Computed values

crystal, system, functional, remark, Gibbs free energy of association of the separated reactants into the reactant complex at 25 °C [kJ/mol], G(TS1) − G(separated reactants) for Si–F formation at 25 °C [kJ/mol], Gibbs free energy at 25 °C of adduct intermediate Int1 referenced to the infinitely separated reactants [kJ/mol], Gibbs free energy change from the isolated reactants to the second transition state (hydrogen transfer) at 25 °C [kJ/mol], "ΔG of the second intermediate vs. separated reactants (adduct, 25 °C) [kJ/mol]", Gibbs free energy of TS3 (Si-N bond cleavage and H transfer) relative to the separated reactants at 25 °C [kJ/mol]
aqueous reaction Si(NH₂)₂NH(SiH₂NH) (ring cluster model of silicon nitride) + HF with Si–N cleavage at Si(NH₂)₂-NH, "3 additional explicit water molecules, 1 M etchant, associative mechanism", ωB97M-V/C-PCM//B3LYP-D4, this method missed its lab check, 20.3, 21.0, -35.9, -20.0, -22.8, -22.8